Computed values

With r2SCAN, we obtain for a (0001)-oriented C36 HfZn<sub>2</sub> surface (Hf termination above Zn) a work function of 3.69 eV.
Calculations on the C<sub>As</sub> defect in titanium rhodium iridium arsenide (Ti<sub>2</sub>RhIrAs<sub>2</sub>) [Pm, No. 6] (Wyckoff site 1b, x = 0.12, y = 0.5, z = 0.88, growth conditions minimizing the defect formation energy) with r²SCAN with HSE06 band edges (remark: further charges may be stable) yield a formation energy E<sub>f</sub> of the defect with charge +1 for a Fermi level at the top of the valence band of 4.40 eV, a formation energy E<sub>f</sub> of the defect with charge 0 for a Fermi level at the top of the valence band of 4.78 eV and a formation energy E<sub>f</sub> of the defect with charge -1 for a Fermi level at the top of the valence band of 5.09 eV.
With r²SCAN with HSE06 band edges, we obtain for the N<sub>O</sub> defect in R-Nb<sub>2</sub>O<sub>5</sub> [C2/m, No. 12] (site multiplicity 4, Wyckoff letter i, coordinates 0.15, 0, 0.51) (remark: further charges may be stable) a N<sub>unpaired</sub> (q = +3) of 0.00, a N<sub>unpaired</sub> (q = +2) of 1 and a N<sub>unpaired</sub> (q = -1) of 0.00.
Calculations on the F<sub>Se</sub> defect in copper indium aluminum selenide (Cu<sub>2</sub>InAlSe<sub>4</sub>) [I-42m, No. 121] with r²SCAN with HSE06 band edges yield a (1+/0) defect level above the top of the valence band of 0.86 eV, a (1+/0) defect level below the bottom of the conduction band of 0.32 eV, a (0/1−) defect level above the top of the valence band of 0.90 eV and a (0/1−) defect level below the bottom of the conduction band of 0.28 eV.
Calculations on the (100) surface plane of magnesium nickel oxide (Mg<sub>7</sub>NiO<sub>8</sub>) [P4/mmm, No. 123] (Mg<sub>3</sub>NiO<sub>4</sub> termination above Mg<sub>4</sub>O<sub>4</sub>, from the bulk band edges) with r²SCAN+U yield an ionization potential of 5.24 eV.
With HSE06, we obtain for the Al<sub>Zn</sub>-Mg<sub>Zn</sub> complex in wurtzite OZn a net spin magnetic moment m<sub>s</sub> at defect charge +1 of 0 μB.
Calculations on the (001) surface plane of strontium copper platinum oxide (Sr<sub>3</sub>CuPtO<sub>6</sub>) [C2/c, No. 15] (Sr termination above O, from the bulk band edges) with r2SCAN yield an ionization potential of 3.69 eV.
Calculations on N on In's site in InAlN2 [Pna21] with r²SCAN with HSE06 band edges yield a zero-phonon transition energy for hole capture by the q = +1 defect of 1.40 eV, a d<sub>FC</sub> (hole capture, initial charge state +1) of 0.59 eV, an average vibrational quantum for hole capture by a center of charge +1 of 63 meV, a HR factor S, lower limit (h⁺ capture, charge state +1) of 9.4, a classical activation energy for non-radiative capture of a hole by the defect with charge +1 of 0.28 eV and an emission peak energy for radiative hole capture in charge state +1 of 0.81 eV.
Calculations on Se on S's site in Zr2SeS3 [C2/m] (site 4i at 0.13 0 0.19, in the growth that favours it most) with r²SCAN+rVV10 with HSE06 band edges yield a defect formation energy at mid-gap of 0.00 eV.
Calculations on the V<sub>Zn</sub> defect in silver zinc gallium telluride (AgZnGaTe<sub>3</sub>) [Cm, No. 8] with r²SCAN+rVV10 with HSE06 band edges (remark: further charges may be stable) yield a (1−/2−) defect level above the top of the valence band of 0.30 eV and a (1−/2−) defect level below the bottom of the conduction band of 0.68 eV.
With HSE06, we obtain for the (111) surface of Ba2MgSeO6 [Fm-3m] (ending in half a plane of Mg over Ba, from the bulk band edges) an electron affinity χ of 2.04 eV.
With r2SCAN, we obtain for the (01-12) surface of Hf2MnFe3 [R-3m] (ending in half a plane of MnFe over Hf) a local moment on the iron atoms nearest the surface of 2.69 μB, a local moment on the manganese atoms nearest the surface of 3.59 μB and a local moment on the hafnium atoms nearest the surface of 0.57 μB.
Calculations on argon interstitial migration in bixbyite O<sub>3</sub>Y<sub>2</sub> (net charge 0) with r2SCAN yield an energy barrier for three-dimensional migration of 1.82 eV.
With HSE06, we obtain for the Te<sub>Ca</sub> defect in CaO<sub>5</sub>Te<sub>2</sub> [P2<sub>1</sub>/c, No. 14] a (1−/2−) defect level above the top of the valence band of 3.56 eV and a (1−/2−) defect level below the bottom of the conduction band of 1.15 eV.
With HSE06, we obtain for the Al<sub>Ga</sub>-N<sub>O</sub> complex in beta-Ga<sub>2</sub>O<sub>3</sub> (remark: Al_Ga–N_O(+3) has rearranged away from the named sites) a (3+/1+) defect level above the top of the valence band of 1.05 eV and a (3+/1+) defect level below the bottom of the conduction band of 3.13 eV.
With r2SCAN, we obtain for the (100) surface plane of scandium zirconium oxide (Sc<sub>3</sub>ZrO) [Cm, No. 8] (half a layer of O termination above Zr) a work function of 3.84 eV.
With r2SCAN, we obtain for the (111) surface plane of ZrCoIrIn intermetallic [F-43m, No. 216] (Zr termination above Ir) a work function of 2.96 eV.
With HSE06, we obtain for the Mg<sub>Ga</sub> defect in magnesium gallium oxide (MgGa<sub>2</sub>O<sub>4</sub>) [P4<sub>1</sub>22, No. 91] (4b (0.5, 0.24, 0)) (remark: further charges may be stable) a (1+/1−) defect level above the top of the valence band of 0.83 eV and a (1+/1−) defect level below the bottom of the conduction band of 3.93 eV.
Calculations on the Al<sub>i</sub> defect in gallium aluminum nitride (GaAl<sub>3</sub>N<sub>4</sub>) [P-43m, No. 215] with r²SCAN with HSE06 band edges yield a N<sub>unpaired</sub> (q = +3) of 0.00 and a N<sub>unpaired</sub> (q = +2) of 1.
With r2SCAN, we obtain for a (110)-oriented stannite-type Ag<sub>2</sub>FeS<sub>4</sub>Sn surface (FeSnS<sub>2</sub> termination above Ag<sub>2</sub>S<sub>2</sub>, from the bulk band edges) an ionization potential of 5.94 eV.
Calculations on a random alloy of Zn0.5Fe0.5Cr2O4 [Fd-3m] with r²SCAN+U yield a mean abs. μ<sub>spin</sub> in Fe spheres of 3.33 μB and a mean abs. μ<sub>spin</sub> in Cr spheres of 2.43 μB.
With HSE06, we obtain for N vacancy in Si2(CN2)N2 [Aea2] (site 8b at 0.03 0.09 0.06) (remark: further charges may be stable) an emission linewidth at room temperature for hole capture by the 0 charge state of 0.84 eV.
With HSE06, we obtain for the Nb<sub>Zr</sub> defect in orthorhombic O<sub>12</sub>P<sub>2</sub>WZr<sub>2</sub> a (1+/0) defect level above the top of the valence band of 3.54 eV and a (1+/0) defect level below the bottom of the conduction band of 1.74 eV.
Calculations on one gallium and one zirconium atom with their lattice sites swapped in Zr<sub>5</sub>Ga<sub>4</sub> intermetallic [P6<sub>3</sub>/mcm, No. 193] (charge: 0) with r2SCAN yield an antisite pair formation energy (nearby sites) of 1.91 eV.
Calculations on the (10-10) surface plane of ZrPtGa intermetallic [P-62c, No. 190] (2 Ga termination above 2 Pt) with r2SCAN yield a work function of 4.71 eV.
Calculations on the (10-11) surface of SrSbAsO6 [P312] (ending in O over O and As, from the bulk band edges) with HSE06 yield an electron affinity χ of 3.86 eV.
With r²SCAN with HSE06 band edges, we obtain for the H<sub>i</sub> defect in barium zinc tin oxide (BaZn<sub>3</sub>Sn<sub>4</sub>O<sub>12</sub>) [Im-3, No. 204] a (1+/0) defect level above the top of the valence band of 2.95 eV and a (1+/0) defect level below the bottom of the conduction band of 0.01 eV.
Calculations on a randomly substituted solid solution of W<sub>0.5</sub>Nb<sub>0.5</sub>B [Cmcm, No. 63] with r2SCAN yield a mixing enthalpy of -21.6 meV atom⁻¹, a regular-solution interaction parameter of -0.173 eV per shared site, a calculated density of 11.44 g/cm³ and a volume expansion relative to Vegard's rule of -0.5 %.
With r2SCAN, we obtain for the (100) surface plane of WBe<sub>22</sub> intermetallic [Fd-3m, No. 227] (Be termination above 4 Be) a work function of 4.88 eV.
With r2SCAN, we obtain for the (110) surface of Ti6Ga2C [Fm-3m] (ending in 4 Ti over Ti2Ga2C) a work function of 3.55 eV.
Calculations on a (100)-oriented C15 EuPt<sub>2</sub> surface (half a layer of Pt termination above Eu) with r2SCAN yield an isotropic surface stress f (tensile positive) of 1.7 N/m.
With r²SCAN with HSE06 band edges, we obtain for the V<sub>Mg</sub> defect in MgO<sub>3</sub>Si [Pbca, No. 61] (8c site at fractional coordinates (0.14, 0.12, 0.51), growth optimized for forming this defect) a defect formation energy at mid-gap of 1.40 eV.